Crystal, Method, Result
CF2 insertion step at the H3Si–OH bond, CCSD(T) at the basis limit, binding energy of the complex 6.04 kJ/mol; insertion barrier 52.66 kJ/mol; reaction energy -122.87 kJ/mol
atomic oxygen on the Re monolayer supported on Ru(0001) at a strain of -1%, PET-MAD (a learned potential), O adsorption energy at 1/4 ML -4.09 eV; O adsorption energy from 1/4 to 1/2 ML -4.22 eV; O adsorption energy from 1/2 to 1 ML -3.69 eV; upright O vibration at 1/4 ML 536 cm⁻¹
"a Σ7(123) grain boundary in W with O in hole 1 and F in hole 3, in a 3-fold cell", PET-MAD (a learned potential), segregation energy per defect -3.14 eV; excess volume 0.487 Å
a Σ11(113) grain boundary in Cu with S for its roomy atom, "LDA (SIESTA, on a learned potential's structure, single-ζ)", specific resistance 1.054 fΩ m²
sample 2 of the Ge/amorphous Ti0.50Ge0.50 junction with Ge replaced by S at site 7 of the film (neighbour shell of 4 Ti and 1 Ge), "r2SCAN (VASP, relaxed, force limit: 0.01)", segregation energy from the bulk -3.20 eV; shift of the electron barrier -0.00422 eV; volume added by the dopant -0.880 Å³
"amorphous Ti0.50(Si,Ge)0.50 contact to Si0.5Ge0.5 with Si replaced by Se at film site 2 (sample 9, neighbouring atoms 2 Ti, 1 Ge and 3 Si)", "PET-MAD (a learned potential, unrelaxed)", segregation energy from the bulk -1.06 eV
"In for Si in plane 2 (site 1, with 4 Si as neighbours) at a contact of amorphous Ti0.62Si0.38 on Si, sample 1", r²SCAN, "volume added by the dopant 7.79 Å³; energy left once the dopant is taken out 0.0013 eV; volume change left once the dopant is taken out, in size 0.24 Å³"
"As for Si in the film (site 8, with 7 Ti and 2 Si as neighbours) at a contact of amorphous Ti0.50Si0.50 on Si, sample 15", "r2SCAN (our DFT code, on VASP's structure)", segregation energy from the bulk -1.09 eV; shift of the electron barrier -0.0929 eV